Task: estimate the r2SCAN+rVV10 result for SrCuCrTe3 (#63).
Answer: principal component of the electric field gradient at the strontium site -1.05 ×10²¹ V/m², ηQ(Sr) 0.38, magnitude of CQ(Sr) 7.75 MHz, highest Sr NQR frequency 1.28 MHz, principal component of the electric field gradient at the copper site 0.82 ×10²¹ V/m² and ηQ(Cu) 0.40

Task: estimate the r²SCAN result for Fe4Ni3Pd (#51).
Answer: worst-axis ρ0λ 12.4 ×10⁻¹⁶ Ω m² and spin polarisation of the current 68 %

Task: estimate the r²SCAN result for LaCuZn2 (#216).
Answer: Im ε_inter at ħω = 3 eV 9.8 and Im ε_inter at ħω = 5 eV 8.1

Task: estimate the r²SCAN result for LaSc3Ag2 (#123).
Answer: theoretical electronic band gap 0.0 eV

Task: estimate the HSE06 result for In2O(AsO4) (#2).
Answer: theoretical direct gap Eg^dir 3.14 eV and theoretical band gap with SOC 2.86 eV

Q: What does r²SCAN give for ordered In0.75Al1.25O3 (#230)?
A: The theoretical direct gap Eg^dir is 3.33 eV.

Task: estimate the r²SCAN result for YIn3S6 (#11).
Answer: elastic constant C46 1.7 GPa

Q: What does r2SCAN+rVV10 give for Ba2GdGaS5 (#2)?
A: The effective mass of electrons is 0.64 m_e.

Task: estimate the r²SCAN result for SrRh6Si4 (P-6m2).
Answer: dNN(Rh–Si) 2.43 angstrom and dNN(Sr–Rh) 3.09 angstrom

Task: estimate the r²SCAN result for V4AlGeC2 (#187).
Answer: principal component of the electric field gradient at the aluminum site -3.58 ×10²¹ V/m², ηQ(Al) 0.00, magnitude of CQ(Al) 12.7 MHz, highest Al NQR frequency 3.80 MHz, principal component of the electric field gradient at the germanium site -18.1 ×10²¹ V/m² and ηQ(Ge) 0.00

Task: estimate the r²SCAN result for Sr2Pb2HoCu3O8 (#14).
Answer: elastic constant C44 53.1 GPa, elastic constant C55 27.1 GPa, elastic constant C66 30.1 GPa, elastic constant C15 -11.8 GPa, elastic constant C25 -3.9 GPa and elastic constant C35 -5.2 GPa

Task: estimate the r²SCAN result for V2W6Al (C2/m).
Answer: CIELAB lightness 81, a* (CIELAB colour) 0.00, CIE 1976 b* coordinate 3 and chroma (C*ab) 3